{"compound": "double perovskite La2MnTiO6", "system": "temperature: 300, grain: 20, mass of: La, mass: 40.0", "method": "Boltzmann equation in r2SCAN+U, with La's mass set to 40", "remark": "without scattering by spins", "r2SCAN+U phonon thermal conductivity in the b direction at room temperature from the Boltzmann transport equation with one element's atomic mass changed [W/(m K)]": 3.79, "r²SCAN+U Boltzmann transport lattice thermal conductivity κ_lat along c at room temperature with one element assigned a different mass [W/(m K)]": 5.23, "r2SCAN+U mean phonon thermal conductivity κ_ph from the Boltzmann transport equation for 20 nm grains at room temperature with the mass of one atomic species altered [W/(m K)]": 2.70}